Calculated properties

We ran transition-state theory on r2SCAN+rVV10 on one O2 molecule on free-standing monolayer h-BN with a four-atom hole (one N and its three neighbours) whose 6 rim atoms each carry one H (remark: not checked against measurements; rough, by a factor of ten or more; no tunnelling) and found that its log10 of the number of permeation-barrier crossings per pore per second from feed gas at 1 bar and 25 °C is -9.9, its log10 of the pre-exponential factor in s⁻¹ for permeation per pore from the gas at 1 bar and 25 °C is 4.1, its log10 of the number of permeation-barrier crossings per pore per second from feed gas at 1 bar and 400 °C is -1.6 and its log10 of the pre-exponential factor in s⁻¹ for permeation per pore from the gas at 1 bar and 400 °C is 4.7.